First-principles data

r²SCAN+rVV10//rev-vdW-DF2 gives hydrogen abstraction from N2H4* by acac*, yielding NH2NH* and Hacac*, on Ru(0001) (Hacac: acetylacetone (enol), acac: acetylacetonate) (remark: not checked against measurements) a ΔE_r (each adsorbed species calculated separately) of -0.14 eV.